ZnPdTi (space group Ama2)
functional: r2SCAN meta-GGA
Pd quadrupolar coupling magnitude: 38.1 MHz
Pd NQR frequency ν_NQR (highest line): 11.4 MHz
Vzz at the Zn nucleus: -1.20 ×10²¹ V/m²
(Vxx − Vyy)/Vzz at the Zn site: 0.23
Zn quadrupolar coupling magnitude: 3.54 MHz
Zn NQR frequency ν_NQR (highest line): 1.05 MHz

La₄SiTeSe₂ (space group P2/m)
functional: r2SCAN+rVV10
density of states at the Fermi energy including spin-orbit interaction: 0.40 per eV per atom

La6Sb2TeS3 (space group C2/m)
functional: r2SCAN+rVV10
free-carrier plasma frequency: 2.71 eV
r.m.s. Fermi speed: 4.36 ×10⁵ m/s
product of electrical resistivity ρ and carrier mean free path λ: 30.6 ×10⁻¹⁶ Ω m²
smallest principal plasma frequency: 2.64 eV
max. plasma freq.: 2.78 eV
ρ0λ along the best axis: 29.5 ×10⁻¹⁶ Ω m²

VUBiO₆ (space group P-31c)
functional: r2SCAN+U
first-neighbor distance r(V–O): 2.02 Å
first-neighbor distance r(U–O): 2.09 Å
first-neighbor distance r(Bi–O): 2.38 Å

Nb₂Ti (space group C2/m)
functional: r2SCAN meta-GGA
spectral reflectance R(λ) at 450 nm: 55 %
spectral reflectance R(λ) at 550 nm: 59 %
spectral reflectance R(λ) at 633 nm: 62 %
spectral reflectance R(λ) at 650 nm: 63 %

Rb3HgZn2F9 (space group P-3m1)
functional: r2SCAN meta-GGA
mean Rb Bader volume: 23.2 Å³
mean Hg Bader volume: 17.1 Å³
mean Zn Bader volume: 8.5 Å³
mean F Bader volume: 13.9 Å³

Sn₆Ag₃Sr₂ (space group P-62m)
functional: r2SCAN meta-GGA
average partial charge on strontium by Bader partitioning: 1.41 e
average partial charge on silver by Bader partitioning: -0.62 e
average partial charge on tin by Bader partitioning: -0.16 e

Zr₂AsN (space group P6₃/mmc)
functional: r2SCAN meta-GGA
real part of the dielectric function at 633 nm: 0.36
imaginary part of the relative permittivity at 633 nm: 19